Computed values

Compound	Case	Functional	Remark	Result
amorphous WO3 with 4.1 OH per nm² (a model of tungsten's native oxide)	reaction O-H* + Mo(PhEt)2 → O-Mo(PhEt)(PhEt·H)* (Mo(PhEt)2 = bis(ethylbenzene)molybdenum), 1.46 nm² cell, gas at 10 Pa	transition-state theory on optB88-vdW//r2SCAN+rVV10	r2SCAN+rVV10 missed its lab check on sticking probabilities; a lower path may exist; a spin crossing wasn't calculated; an electron probably moves on adsorption; one patch of a glass that a learned potential made; the adsorbed molecule is an ion; the path was followed in a higher electronic state; with estimated vibrations	log10 of the rate constant from the adsorbed state in s⁻¹ at 250 °C 0.8
amorphous HfO2 with 6.7 OH per 100 Å² of surface	HfCl4 adsorbed on a full inhibitor layer of pinacolborane (bound by HBpin + H* → BC6H12O2* + H2; 3.3 per nm²), less one molecule per cell,, 1.19 nm² periodic slab model	transition-state theory on optB88-vdW//r2SCAN+rVV10	not checked against measurements; it binds more strongly between the inhibitors; one patch of a glass that a learned potential made; with estimated vibrations	molecular desorption activation energy from the local Arrhenius slope at 250 °C 0.68 eV; log10(k_des/s⁻¹) for molecular desorption at 150 °C 8.3; log10(k_des/s⁻¹) for molecular desorption at 250 °C 9.9; log10(k_des/s⁻¹) for molecular desorption at 350 °C 10.9